Calculated properties

DFT (r2SCAN) gives TlMn₃O₆ (Cmcm) a maximum atomic magnetic moment μ_max of 3.18 μB, a magnetic polarization J of 0.00 T and an E(lowest non-FM order) − E(FM) of -39 meV per magnetic atom.
DFT (r2SCAN) predicts that CoBe4Si (F-43m) has an atomic volume of 8.3 A^3/atom.
hybrid DFT (HSE06) gives Li₂ZnGeO₄ (I4̄2m) an atomic volume of 10.7 A^3/atom.
DFT (r2SCAN) predicts that Li₃TcO₄ (Cmmm) has a maximum atomic magnetic moment μ_max of 0.94 μB and a magnetic polarization J of 0.00 T.